First-principles data

r²SCAN+rVV10 gives polar orthorhombic (Pca21) ZrO$_{2}$ with Sb on 6.25% of the cation sites and compensating vacancies on 1.56% of the O sites (zero external stress, single Zr$_{30}$Sb$_{2}$O$_{63}$ SQS cell, concerted ferroelectric switching by O migration across the cation layers via Pbcm) (remark: this method missed its lab check; real films switch at far lower fields) an intrinsic coercive field from the path's steepest slope (forward) of 13.1 MV/cm and an intrinsic coercive field from the path's steepest slope (backward) of 13.6 MV/cm.
ωB97M-V//ωB97X-D3(BJ) predicts that gaseous BH(NEtMe) (name: (ethylmethylamido)hydridoboron) has a change in the cation's energy on relaxing from the neutral's geometry of -1.27 eV.
r²SCAN predicts that an O atom (bonded to 1 In and 2 Ga; 3.57 Å from the defect) at interstitial H (charge +1; as a hydroxyl; nearest metals Zn at 2.4 Å, Zn at 2.6 Å, In at 2.7 Å, In at 2.7 Å and In at 2.8 Å) in amorphous In-Ga-Zn oxide (In:Ga:Zn = 2:2:1) (remark: such values missed their lab check; a learned potential made the glass) has a quadrupole coupling C_Q of ¹⁷O of 5.43 MHz and a field-gradient asymmetry η of 0.29.
transition-state theory on rev-vdW-DF2//r²SCAN+rVV10 predicts that the reaction OH* + aniline → NHPh* + H2O on amorphous MoO3 with 4.1 OH per nm² (a model of molybdenum's native oxide) (1.46 nm² cell, gas at 10 Pa) (remark: this method missed its lab check on sticking probabilities; an electron probably moves on adsorption; an upper limit; one patch of a glass that a learned potential made; the adsorbed molecule is an ion; with estimated vibrations) has a log10 of the net rate per site in s⁻¹, ignoring competing reactions (150 °C) of -5.1, a log10 of the net rate per site in s⁻¹, ignoring competing reactions (250 °C) of -4.2, a log10 of the net rate per site in s⁻¹, ignoring competing reactions (350 °C) of -3.6 and a log10 of the net rate per site in s⁻¹, ignoring competing reactions (450 °C) of -3.2.
ωB97M-V//ωB97X-D3(BJ) predicts that the gas-phase dissociation In(allyl)Me2⁺ → InMe2 + allyl⁺ (remark: not checked against measurements) has a dissociation energy at 0 K of 3.03 eV.
r²SCAN+rVV10 predicts that one HCl molecule in densified amorphous SiO2 (at one cell's lowest site, centred 3.01 Å from the nearest atom of the undisturbed glass, closest contact H to O 2.04 Å, at rest) (remark: the glass is a bond-switching model; for the intact gas, which may also react with the glass) has a harmonic wavenumber of the guest with the glass held still (highest mode) of 2790 cm-1, a harmonic wavenumber of the guest with the glass held still (2nd highest mode) of 450 cm-1, a harmonic wavenumber of the guest with the glass held still (3rd highest mode) of 280 cm-1, a harmonic wavenumber of the guest with the glass held still (4th highest mode) of 140 cm-1, a harmonic wavenumber of the guest with the glass held still (5th highest mode) of 120 cm-1 and a harmonic wavenumber of the guest with the glass held still (6th highest mode) of 90 cm-1.
LAK on r²SCAN geometries gives an O atom (neighbours Ga at 1.86 Å (which has 3 O), In at 2.10 Å (5 O), In at 2.32 Å (5 O), In at 2.54 Å (6 O); 2.24 Å from the defect) at an O vacancy (charge +1; the missing O was bonded to 2 In and 1 Ga; nearest metals Ga at 1.7 Å, In at 2.0 Å, In at 2.1 Å, In at 3.1 Å and Ga at 3.2 Å) in a-In–Ga–Zn–O with cation ratio In:Ga:Zn = 4:2:3 (remark: a learned potential made the glass; this form is never the stable one in HSE06) a net s spin on the atom (in its PAW sphere) of 0.007 electrons and a net p spin on the atom (in its PAW sphere) of 0.048 electrons.
HSE06 predicts that Er on Si's site in 4H-SiC (P63mc) (on the 2a site with 4 C neighbours at a mean 1.88 Å) (remark: not checked against measurements) has a highest stable charge of 1 e and a lowest stable charge of -1 e.